Simulation summary

| Crystal | Symmetry | Case | Functional | Remark | Threshold energy for strong absorption (10 per micrometer) [eV] | Reflectance R at λ = 589 nm [%] | Refractive index at 589 nm | Optical extinction coefficient at a wavelength of 589 nm | Refractive index at 193 nm | Optical extinction coefficient at a wavelength of 193 nm | experiment |
|---|---|---|---|---|---|---|---|---|---|---|---|
| Na2CdBr4 (sodium cadmium bromide) | Cmmm, #65 | uniaxial strain ε = -1.5% along [001] | mTASK | - | 5.914 | 5.458 | 1.610 | 0.000 | 2.015 | 0.307 | - |
| CsInBiH | P3m1 | -1% biaxial strain in the (0001) plane | GGA-PBEsol | - | 1.568 | 37.58 | 3.842 | 1.084 | 0.600 | 1.425 | - |
| Cu2ZnGeS4 | Ama2, #40 | -3% (001) biaxial strain | GGA-PBEsol | - | 1.378 | 29.38 | 3.132 | 0.816 | 2.314 | 2.089 | unstrained Cu2ZnGeS4 (phase not stated): refractive index = 2.65 (at 886 nm, at photon energy 1.4 eV) |
| B4BiAsSb2 | Amm2 | -1.6% biaxial strain in the (001) plane | B3PW91 | - | 3.705 | 28.41 | 3.283 | 0.009 | 3.164 | 3.548 | - |
| AlB4N3P2 | R3m, #160 | - | HSE06 | - | 4.983 | 19.36 | 2.571 | 0.000 | 3.376 | 0.865 | - |
| ZrSn4S4Se6 | P3m1, #156 | - | HSE12 | - | 2.542 | 28.39 | 3.280 | 0.054 | 2.691 | 2.288 | - |
| PbHg2S3 (lead mercury sulfide) | Cc, #9 | fixed CdHg2S3 cell | r2SCAN0 | - | 3.408 | 22.53 | 2.807 | 0.000 | 2.181 | 2.348 | - |
| zinc-blende HgS | - | uniaxial strain ε = +2.4% along [110] | HLE16 | - | 2.024 | 22.86 | 2.726 | 0.502 | 1.527 | 0.041 | unstrained HgS (F-43m): refractive index = 3.37 (at 589 nm, 4-coordinate polymorph) |
| Sn3HfS3Se5 | P3m1 | -1% biaxial strain in the (0001) plane | HSE06 | - | 2.413 | 30.16 | 3.432 | 0.120 | 2.493 | 2.280 | - |
| Hg2GeTe4 | I-42m, #121 | - | GGA-PBEsol | - | 1.244 | 36.73 | 3.746 | 1.077 | 1.537 | 1.995 | - |
| Sr2Li2STeF2 | P4mm | - | r2SCAN+rVV10 | - | 4.276 | 13.45 | 2.158 | 0.000 | 1.895 | 1.324 | - |
| AuZnI3 (gold zinc iodide) | C2/m, #12 | - | rev-vdW-DF2 | doubtful: the cell's symmetry or starting geometry may have kept it from a lower structure | 1.613 | 24.83 | 2.805 | 0.670 | 1.922 | 1.600 | - |
| Y2Se3 | P-3m1 | - | GGA-PBEsol | - | 2.142 | 33.95 | 3.737 | 0.437 | 1.572 | 2.209 | - |
| Hg3PbS2Se2 | Cmm2, #35 | - | TM | - | 1.616 | 35.54 | 3.489 | 1.225 | 1.728 | 1.767 | - |
| Li2TlAsS4 | I-42m | - | HSE06 | - | 3.701 | 17.25 | 2.420 | 0.000 | 2.288 | 1.282 | - |
| TiSn4C5 | P3m1 | - | r²SCAN | - | 2.308 | 33.65 | 3.754 | 0.182 | 2.201 | 2.127 | - |
| LiAlTiSe4 (lithium aluminum titanium selenide) | I-4, #82 | - | r²SCAN | - | 2.263 | 28.18 | 3.253 | 0.169 | 2.184 | 1.082 | - |
| CaPbC2O6 | R-3, #148 | - | SCAN | - | 4.714 | 9.343 | 1.881 | 0.000 | 2.034 | 0.857 | - |
| Cu2MoSe4 (copper molybdenum selenide) | I-42m, #121 | sheared by +1.2% between the [100] and [001] axes | HSE06 | - | 2.139 | 36.88 | 4.058 | 0.364 | 1.648 | 1.544 | - |
| Sr2HfTiO6 | P4/mmm | at 10 GPa | r²SCAN | - | 3.760 | 14.96 | 2.261 | 0.000 | 2.262 | 0.544 | - |
| LaHfSbO6 | P312, #149 | +0.5% (11-20) biaxial strain | GGA-PBEsol | - | 4.236 | 13.18 | 2.140 | 0.000 | 2.674 | 0.720 | - |
| ZnO | P3m1 | +2.4% uniaxial strain along [11-20] | DD-RSH-CAM | - | 3.413 | 9.779 | 1.910 | 0.000 | 1.848 | 0.331 | unstrained ZnO (hexagonal, P63mc): refractive index = 2.02 (anisotropic) |
| yavapaiite-type SrGeP2O8 | C2/m, #12 | -1.2% (001) biaxial strain | HSE06 | - | 7.805 | 5.899 | 1.642 | 0.000 | 1.796 | 0.000 | - |
| MgGa2SnN4 (magnesium gallium tin nitride) | Pmm2, #25 | - | r²SCAN | - | 2.993 | 19.32 | 2.539 | 0.252 | 2.517 | 1.198 | - |